Simulation summary

| crystal | symmetry | functional | shear modulus [GPa] | Young's modulus [GPa] | Poisson ratio | density [g/cm³] | hydrostatic bulk modulus [GPa] | universal anisotropy index |
|---|---|---|---|---|---|---|---|---|
| PtPdNiHf | Pmmm, No. 47 | r²SCAN | 101 | 263 | 0.30 | 15 | 214 | 0.22 |
| ZrNiBN | P4/nmm | r²SCAN | 151 | 378 | 0.25 | 7.14 | 254 | 0.36 |
| Y4Ni3Pd | Pm | r²SCAN | 18.4 | 51.3 | 0.39 | 6.41 | 75.3 | 4.2 |
| Nb15Ru | Pm-3m | r²SCAN | 33.9 | 95.7 | 0.41 | 8.78 | 183 | 2.0 |